trigonal Al2BIn3N6 (space group #157) | GGA-PBE (remark: doubtful) | static relative permittivity: 14
antifluorite sodium selenide (space group #225), under uniaxial strain of +2% in the [001] direction, other dimensions fixed | GGA-PBE | static relative permittivity: 8
LiYO2 (space group I41/amd), on the lattice of LiInO2 | GGA-PBEsol | static relative permittivity: 24
hexagonal C2HfSi (space group #186), at 2.5 GPa | GGA-PBEsol (remark: doubtful) | static relative permittivity: 19
BaC2 (space group I4/mmm), on the lattice of SrC2 | GGA-PBE | static relative permittivity: 10
orthorhombic ruthenium diselenide (space group #58), under uniaxial strain of -2.4% in the [010] direction, other dimensions fixed | GGA-PBEsol (remark: doubtful) | static relative permittivity: 25
rhombohedral ordered Na0.5Li0.5Cl0.5Br0.5 (space group #160), at 1 GPa | GGA-PBE | static relative permittivity: 10
WS2 (space group P63/mmc), +1.5% biaxial strain in the (0001) plane | PBE+D3(BJ) | static relative permittivity: 12
YInN2 (space group P4/nmm), +1.5% biaxial strain in the (001) plane | GGA-PBE (remark: doubtful) | static relative permittivity: 213
wurtzite boron nitride, under biaxial strain of +1.6% in the (11-20) plane, other dimensions fixed | GGA-PBEsol | static relative permittivity: 7; vs lab value: unstrained BN (phase not stated): static permittivity = 7.1
alpha-cesium chloride (space group #221), under biaxial strain of +1.5% in the (001) plane, other dimensions fixed | GGA-PBEsol | static relative permittivity: 9; vs lab value: unstrained CsCl (Pm-3m): static permittivity = 7.2 (table mostly at 300 K)
zinc blende ZnTe, under biaxial strain of -3% in the (110) plane, other dimensions fixed | GGA-PBE (remark: doubtful) | static relative permittivity: 11; vs lab value: unstrained ZnTe (zincblende, F-43m): static permittivity = 10.1 (single crystal)
ceria (CeO2), ε_biax = +2% in the (111) plane | GGA-PBEsol | static relative permittivity: 30; vs lab value: unstrained CeO2 (Fm-3m): static permittivity = 21.2
hexagonal C2SiTi (space group #186), fixed HfSiC2 cell | GGA-PBEsol (remark: doubtful) | static relative permittivity: 26
rhombohedral Li2O6SbTa (space group #146), +1.5% shear deformation between [0001] and [11-20] | GGA-PBEsol | static relative permittivity: 23
orthorhombic MgPb2S2Se (space group #71), ε_biax = -1.2% in the (001) plane | GGA-PBE (remark: doubtful) | static relative permittivity: 72
trigonal ordered Mg0.5Zn0.5Se (space group #156), ε_biax = +1.6% in the (0001) plane | GGA-PBE | static relative permittivity: 9
Ba2TiSnO6 (space group Fm-3m) | GGA-PBEsol | static relative permittivity: 31
AlN (space group P63/mmc) | DFT-LDA | static relative permittivity: 18; vs lab value: AlN (wurtzite, P63mc): static permittivity = 8.8
4H-silicon carbide, initialized in form 1 of P63mc | PBE+D3(BJ) | static relative permittivity: 10; vs lab value: static permittivity = 10 (4H)
Ruddlesden-Popper barium orthoplumbate (space group #139) | GGA-PBE | static relative permittivity: 35
rhombohedral ClHNa2 (space group #166), ε_biax = +3% in the (0001) plane | GGA-PBEsol | static relative permittivity: 10
anatase titanium dioxide (space group #141) | GGA-PBEsol | static relative permittivity: 49; vs lab value: static permittivity = 31 (anatase, 298 K, at 1 MHz)
rhombohedral CuOSSb (space group #160), at 2 GPa | GGA-PBE | static relative permittivity: 22
monoclinic selenium disulfide (space group #5), ε_biax = -2% in the (010) plane | PBE+D3(BJ) | static relative permittivity: 10
hexagonal ordered InGa0.5Al0.5O3 (space group #187) | GGA-PBEsol | static relative permittivity: 11
tetragonal indium vanadate (space group #88), fixed YVO4 cell | GGA-PBEsol | static relative permittivity: 27
rhombohedral ordered Ga0.5Al0.5P (space group #160), ε_biax = +2.4% in the (0001) plane | GGA-PBEsol (remark: doubtful) | static relative permittivity: 12
4H-ZnS (space group P63mc), started as P63mc (form 2) | GGA-PBE | static relative permittivity: 9; vs lab value: ZnS (sphalerite, F-43m): static permittivity = 8.3 (mineral)
orthorhombic Ca3CdO4 (space group #65) | GGA-PBEsol | static relative permittivity: 16
rhombohedral gallium phosphide (space group #166), ε_biax = +1% in the (11-20) plane | r2SCAN meta-GGA | static relative permittivity: 12; vs lab value: unstrained GaP (cubic, F-43m): static permittivity = 11.1
trigonal MgO3Zn2 (space group #156) | GGA-PBEsol (remark: doubtful) | static relative permittivity: 8